gas-phase conversion of Ti(CH3O)3Br to Ti(CH3O)4 via protonolysis by CH3OH with release of HBr / ωB97X-D3(BJ) / ΔS of reaction at 1 bar and 298 K: -10.0 J/(mol K) / zero-point vibrational energy contribution to the heat of reaction: -13.4 kJ mol⁻¹
TaC [Fm-3m], Ca on Ta's site, rich limits set by the pure elements or spontaneous vacancies, ignoring other compounds / optB86b-vdW on r²SCAN geometries (remark: not checked against measurements) / solution energy of Ca under Ta-rich conditions, relative to bulk Ca: 0.78 eV / solution energy of Ca under C-rich conditions, relative to bulk Ca: 0.19 eV
hydroxylated h-La2O3(0001) with 10.0 OH nm⁻², C atom (in C6H17N2OZr; bonded to 3 H and C; one of 2 alike) of the adsorbed product of the step O-Zr(NEtMe)3* + H2O → O-Zr(NEtMe)2(OH)* + HNEtMe (earlier: Zr(NEtMe)4 binds at O-H and loses NEtMe as HNEtMe), at a coverage of 0.83/nm² / PBEsol ΔSCF on r²SCAN+rVV10 geometries (remark: not checked against measurements; one of several forms of this termination; the surface is metastable, as it has a lower form; the product may have lower forms; a little less sure, as it converged slowly) / ΔBE(C 1s) relative to the C bonded to 3 H and C in gaseous tetrakis(ethylmethylamino)zirconium: -1.18 eV
reaction AlH(Cp)* → AlH* + (Cp)* on Al/Cu-terminated θ-CuAl2(101) / rev-vdW-DF2 (remark: DFT didn't follow the whole path) / dTS(Al-C), breaking bond: 2.44 Å / magnitude of the imaginary frequency at the transition state in the rigid-slab approximation: 85 1/cm / net adsorbate charge at the transition state from Bader analysis: -0.59 e / ΔE_ZPE‡ for the forward reaction: -0.05 eV
anatase TiO2 [I41/amd], Y on Ti's site next to interstitial H, charge +1, spin 1/2, about Cs symmetry / DD-PBE0 on HSE06 geometries (remark: a lower, rearranged state exists) / total spin population on the H atoms: 0.00 electrons / total spin population on the O atoms: 1.05 electrons / total spin population on the Ti atoms: -0.05 electrons / total spin population on the Y atoms: 0.00 electrons
amorphous mixed oxide of indium, gallium and zinc in the atomic proportions 3:2:1, O atom (bonded to 2 In and 1 Ga; 2.88 Å from the defect) at an O vacancy holding one H (charge +1; as H on metal; the missing O was bonded to 1 In, 1 Ga and 2 Zn; nearest metals Ga at 1.9 Å, Zn at 2.3 Å, In at 2.5 Å, Zn at 2.6 Å and Ga at 3.2 Å) / r²SCAN (remark: such values missed their lab check; a learned potential made the glass; includes a lasting rearrangement of the glass) / ¹⁷O quadrupolar coupling constant C_Q: 3.50 MHz / electric field gradient asymmetry parameter: 0.78
O vacancy with added Cl near the interface of Al2O3 on cation-terminated In0.5Ga0.5As(001), 0.1 Å from interface 1 into the In0.5Ga0.5As, whose upper (001) face is cation-terminated and abuts Al2O3 / HISS (remark: one site in one model; a metastable level in HSE06; includes a wider rearrangement of the stack; its depth differs with its charge; the same calculation in HSE06 missed its lab check) / thermodynamic charge transition level ε(0/-1) referenced to the In0.5Ga0.5As valence band maximum: 0.20 eV
amorphous In-Ga oxide (In:Ga = 1:2), Ga atom (bonded to 4 O; 3.50 Å from the defect) at interstitial H (charge -1; as H on metal; nearest metals Ga at 1.5 Å, In at 2.7 Å, Ga at 2.8 Å, Ga at 3.5 Å and Ga at 3.6 Å) / HSE06 on r²SCAN geometries (remark: such values missed their lab check; a learned potential made the glass; usually not the lowest form at this charge; includes a lasting rearrangement of the glass) / C_Q (e²qQ/h) of ⁷¹Ga: -22.0 MHz
α-quartz silicon(IV) oxide, defect pair of Cu at an interstitial site and a Hf substitutional on Si, charge 0, spin 1/2, about C1 symmetry, nucleus: O with 2 Si at 1.63 to 1.64 Å and 1 Cu at 2.14 Å, 2.14 Å from the atom with the most spin / r²SCAN on HSE06 geometries (remark: this charge is never the stable one) / ¹⁷O NQCC: -4.93 MHz / net unpaired spin inside the atomic Voronoi polyhedron: 0.021 electrons
amorphous GaZnO_x (Ga/Zn = 2/1), H atom (neighbours Ga at 1.63 Å (which has 4 O), Zn at 1.75 Å (3 O); nearest O at 2.62 and 2.68 Å) at an O vacancy holding one H (charge -1; as H on metal; the missing O was bonded to 2 Ga and 1 Zn; nearest metals Ga at 1.6 Å, Zn at 1.8 Å, Ga at 3.1 Å, Zn at 3.4 Å and Ga at 3.5 Å) / r²SCAN (remark: such values missed their lab check, which had only other elements; a learned potential made the glass; metals trap two of the electrons) / ²H NMR quadrupolar coupling parameter C_Q: 0.077 MHz / electric field gradient asymmetry parameter: 0.25
H-terminated Si(110) (one H per surface Si atom), etch step H2O2(g) → H2O (near the surface, with no covalent bond to it) + O (on the site's own Si and its neighbour Si), with the surface's Si-Si (the named bond) parted (the first reaction of H2O2 near the Si-Si chain bond of (*Si)(*SiH)Si(OH)2; once the site has reacted with 1 H2O), in-plane cell area of 1.25 nm² / r²SCAN+rVV10 (remark: this method missed its lab check on barriers; another bond may react more easily) / barrier height ΔE‡ above the adsorbed pre-reaction complex: 0.69 eV / ETS (relative to separated reactants): 0.07 eV / reverse barrier: 5.65 eV
amorphous InZnO_x (In/Zn = 2/1), Zn atom (with a share of the trapped electrons; neighbours O at 1.90, 2.07 and 2.13 Å; nearest metal In at 2.56 Å; 3.78 Å from the defect) at interstitial H (charge -1; as a hydroxyl; nearest metals Zn at 2.5 Å, Zn at 2.7 Å, In at 2.7 Å, In at 3.0 Å and In at 3.0 Å) / HSE06 ΔSCF on r²SCAN geometries (remark: not checked against measurements; a learned potential made the glass; the structure isn't a minimum in HSE06; it may ionize in a larger cell; metals trap two of the electrons, and in HSE06 such forms are almost never as stable as charge +1; includes a lasting rearrangement of the glass; without the cell's charged background, about 0.2 eV higher per unit of positive charge) / Zn 2p XPS binding energy shift vs. the mean over Zn atoms in the defect-free film: -0.11 eV
a-InGaZnO4 cooled at a rate of 3 × 10¹² K/s, O atom (neighbours Ga at 1.82 Å (which has 4 O), Ga at 1.88 Å (4 O), In at 2.22 Å (6 O); 1.54 Å from the defect) at an O vacancy with one H 4.4 Å away (charge +1; as H on metal; the missing O was bonded to 2 Ga and 1 Zn; the metals nearest to the vacant site are Ga at 1.8 Å, Ga at 2.0 Å, Zn at 2.7 Å, Zn at 2.9 Å and Zn at 3.2 Å) / r²SCAN (remark: such values missed their lab check; a learned potential made the glass) / ¹⁷O quadrupolar coupling constant C_Q: 3.56 MHz / electric field gradient asymmetry parameter: 0.44
metal-ferroelectric-metal stack of (111)-oriented Pca2_1 Hf0.5Zr0.5O2 and Pt(111) electrodes at zero bias, 6 cation planes thick, ordered alloy, fcc Pt strained to fit the film, abrupt single-domain model, polarization counted from cubic fluorite, with 1/2 H added for each outermost cation at its top interface, polarized away from the top interface / r²SCAN+rVV10 (remark: not checked against measurements) / P⊥ (E = 0, mid-film structure, vs. cubic fluorite): 33.9 μC/cm2 / electric displacement field at the center of the film: 34.7 μC/cm2 / mid-film strain along the film normal, referenced to bulk with identical in-plane lattice constants: 0.0 % / average out-of-plane polar cation–anion displacement in the bulk: 0.17 Å
dissociation of I from adsorbed SiI2OC(CH3)(CHC(CH3)(O)), leaving SiIOC(CH3)(CHC(CH3)(O))* with I* also adsorbed, on the Co/Si-terminated (110) facet of CoSi2 / harmonic transition-state theory on optB88-vdW//rev-vdW-DF2 (remark: the same calculation in rev-vdW-DF2 missed its lab check on barriers) / log10 kf(200 °C) in s⁻¹: 11.7 / log10 kf(300 °C) in s⁻¹: 11.8 / log10 kf(400 °C) in s⁻¹: 11.9 / log10(k_rev/s⁻¹) at 300 °C, per site at unit coverages: 10.1
MgZnO2:In (Pmc2₁, No. 26) with In substituting for 3.12% of the Zn (6.6×10²⁰ cm⁻³), atomically ordered alloy, neutral dopants on a regular lattice, r2SCAN cell of the dopant-free crystal, SOC off / LAK on r²SCAN geometries (remark: the same calculation in HSE06 missed its lab check) / increase in the optical gap ΔEg,opt (undoped host, rigid bands, equal electron density): 0.746 eV / optical mass m_opt of the unperturbed host bands filled to the same electron concentration: 0.441 m_0 / unscreened plasmon energy of the undoped host at matched electron density in the rigid-band approximation (RBA): 1.44 eV
tantalum disilicide [P6222, No. 180], In diffusion by exchange with a vacancy, replacing silicon, with a silicon-site vacancy as its partner / RPBE on r²SCAN geometries (remark: not checked against measurements; activation energies built on it missed their lab check) / activation energy for migration within the (001) plane: 0.92 eV / upper bound on the migration barrier for three-dimensional diffusion: 1.00 eV / E_saddle,max (solute hops) − E_min (solute–vacancy pair): 0.66 eV
amorphous In-Ga-Zn oxide (In:Ga:Zn = 1:4:1), Zn atom (bonded to 4 O; 2.84 Å from the defect) at interstitial H (charge -1; as H on metal; nearest metals In at 1.7 Å, Ga at 2.6 Å, In at 2.7 Å, Ga at 2.8 Å and Zn at 2.8 Å) / r²SCAN (remark: such values missed their lab check; a learned potential made the glass; usually not the lowest form at this charge) / ⁶⁷Zn NMR quadrupolar coupling parameter C_Q: 14.7 MHz / electric field gradient asymmetry parameter: 0.27
amorphous InGaO_x (In/Ga = 1/1), H atom (neighbours Ga at 1.60 Å (which has 3 O), Ga at 1.97 Å (5 O); nearest O at 2.47 and 2.49 Å) at an O vacancy with one H 2.1 Å away (charge -1; as H on metal; the missing O was bonded to 3 Ga; the metals nearest to the vacant site are Ga at 1.7 Å, In at 1.7 Å, Ga at 2.7 Å, Ga at 3.3 Å and Ga at 3.4 Å) / LAK on r²SCAN geometries (remark: such values missed their lab check, which had only other elements; a learned potential made the glass; metals trap two of the electrons, and in HSE06 such forms are almost never as stable as charge +1; includes a lasting rearrangement of the glass) / ²H NMR quadrupolar coupling parameter C_Q: 0.080 MHz / electric field gradient asymmetry parameter: 0.17
amorphous InGaO_x (In/Ga = 2/1), Ga atom (bonded to 4 O and 1 H; to 4 O without the defect; 1.76 Å from the defect) at an O vacancy holding two H (charge +2; as one H on metal and a hydroxyl; the missing O was bonded to 2 In and 2 Ga; nearest metals Ga at 1.8 Å, Ga at 1.9 Å, In at 2.7 Å, In at 3.2 Å and Ga at 3.5 Å) / r²SCAN (remark: such values missed their lab check; a learned potential made the glass; includes a lasting rearrangement of the glass) / C_Q (e²qQ/h) of ⁷¹Ga: 14.7 MHz / electric field gradient asymmetry parameter: 0.13
gaseous Co(acac)(CO), name: (acetylacetonato)(carbonyl)cobalt / B2GP-PLYP-D3(BJ)//ωB97X-D3(BJ) (remark: not checked against measurements; spin-contaminated) / anion vertical electron detachment energy (VEDE): 0.76 eV
biaxially strained (−3.0%) clean Si(001)-(2×1), reaction As (adatom) + Si (top layer) → As (top layer) + Si (adatom) (an adatom's exchange into the top layer), surface supercell of 2.22 nm² / RPBE//r²SCAN+rVV10 (remark: not checked against measurements; a bare dimer is flat rather than buckled in some state) / highest minimum-to-saddle barrier: 1.01 eV / activation energy of the reverse step, largest rise from a minimum to a saddle: 1.07 eV
bare MgO(100), ordered monolayer of the thiol C12H26S (R-SH → RS* + H*, R = dodecyl, H* on a surface anion), 4.55 molecules per nm², 2 per cell / rev-vdW-DF2 (remark: not checked against measurements; protons moved, so the layer isn't quite the equation's product) / average reaction energy per adsorbate (uncoated surface and gas as reference, negative = favourable): -1.46 eV / areal reaction energy ΔE/A (uncoated surface and gas as reference, ΔE < 0 favorable): -6.6 eV/nm²
amorphous mixed oxide of indium, gallium and zinc in the atomic proportions 1:1:2, O atom (bonded to 1 In, 1 Ga and 1 Zn at 1.82 to 2.11 Å), defect-free, melt-quenched sample 7 / r²SCAN with semicore states (remark: such values missed their lab check; a learned potential made the glass) / ¹⁷O quadrupolar coupling constant C_Q: 4.76 MHz
gallium mononitride, defect pair of a Fe substitutional on Ga and an As substitutional on N, charge +1, spin 2, about C3v symmetry, nucleus: Ga with 3 N at 1.92 to 1.93 Å and 1 As at 2.32 Å, 3.83 Å from the atom with the most spin, mean of 3 alike / PBEsol on HSE06 geometries (remark: may be spin-contaminated) / ⁶⁹Ga quadrupole coupling constant: 20.9 MHz / net unpaired spin inside the atomic Voronoi polyhedron: 0.017 electrons
the reaction Ru(Me-amd)2(CO)2* + O* → Ru(Me-amd)2(CO)* + CO2* on Ru(0001), Me-amd: N,N'-dimethylacetamidinate / harmonic transition-state theory on RPBE//rev-vdW-DF2 (remark: the saddle is only one stage's, and another may be higher; a lower path, on which other bonds change too, may exist; the barrier may be far too high, as the path may not begin at the reactant's lowest pose; DFT didn't follow the whole path) / lg(kf/s⁻¹) at 200 °C, site-normalised, unit coverages: -7.9 / lg(kf/s⁻¹) at 300 °C, site-normalised, unit coverages: -4.1 / lg(kf/s⁻¹) at 400 °C, site-normalised, unit coverages: -1.5 / log10(k_rev/s⁻¹) at 300 °C, per site at unit coverages: 7.0
Al2O3 (amorphous, bare surface), P atom (bonded to 3 H, and to Al of the surface) of intact adsorbed PH3, at a coverage of 0.90/nm² / PBEsol ΔSCF on r²SCAN+rVV10 geometries (remark: not checked against measurements; one small patch, and a learned potential made the glass) / P 2p3/2 chemical shift referenced to the phosphorus atom bonded to 3 H in the free PH3 molecule: 0.80 eV
gaseous SiCl(OSiH3), name: chloro(siloxo)silicon / G0W0@ωB97X-D3(BJ)//ωB97X-D3(BJ) / binding energy of occupied level 7, counted from the highest, with levels of like energy grouped: 14.6 eV / binding energy of occupied level 8, counted from the highest, with levels of like energy grouped: 15.1 eV / binding energy of occupied level 9, counted from the highest, with levels of like energy grouped: 16.8 eV / binding energy of occupied level 10, counted from the highest, with levels of like energy grouped: 19.6 eV
Si• with Ge, O and Si back bonds near the interface of HfO2/SiO2 on Si0.5Ge0.5(001) coherently strained to Si, 0.7 Å into the Si0.5Ge0.5 from interface 1, the upper (001) face of Si0.5Ge0.5 against SiO2, total charge 0, reaction: Si• + NH3 → Si-NH2 + H / HSE06 (remark: one path at one site in one model; the released atom ends up bonded, not free; more than one step, with one saddle converged; not checked against measurements) / reverse barrier: 1.49 eV
HF2⁻-induced splitting of AlCl2(H2O)-OAl(OH)2(H2O) (Al2O3 model cluster) at its Al–O bond under aqueous conditions, 1 M etchant, 3 more waters treated explicitly, bond from the metal to the incoming group forms first / ωB97M-V/SMD//B3LYP-D4 (remark: this method missed its lab check; includes the metal's uptake of water; the metal may hold too few waters; forms with a further bridge, which can be much lower, were left out) / relative Gibbs energy of the pre-reactive complex (25 °C, separated reactants as zero): -35.3 kJ mol⁻¹ / Gibbs free energy of the first transition state (Al-F bond formation and H transfer) relative to the separated reactants at 25 °C: -12.0 kJ mol⁻¹ / Gibbs energy change at 25 °C from the separated reactants to the first intermediate (bond uncleaved, metal bearing a new group other than water): -67.9 kJ mol⁻¹ / G_rel of the second TS (H transfer and Al–F bond formation, 25 °C, zero at the isolated reactants): -34.0 kJ mol⁻¹ / Gibbs free energy of the second intermediate (bond intact, new non-water ligand on the metal) relative to the separated reactants at 25 °C: -86.9 kJ mol⁻¹ / free energy at 25 °C of the third activated complex (cleavage of the Al-O bond) with the separated reactants taken as zero: -50.0 kJ mol⁻¹
the intermediate in the aqueous oxidation of the Ge-Si bond of GeH(SiH3)2-SiH3 (a cluster model of SiGe) by H2O2 with NH3, 3 further explicit waters, etchant at 1 mol/L, its parts already together, multistep oxidation; at this point: with the bond whole / ωB97M-V/SMD//B3LYP-D4 / Wiberg bond index of the Ge–Si bond to the leaving group: 0.94 / IAO-derived charge of the germanium center: -0.14 e / IAO-derived partial atomic charge on the Si being displaced: 0.56 e
removal of NiPr2 from gaseous TaCl4(NiPr2) to leave TaCl4 / B2GP-PLYP-D3(BJ)//ωB97X-D3(BJ) (remark: not checked against measurements) / BDE(0 K): 3.58 eV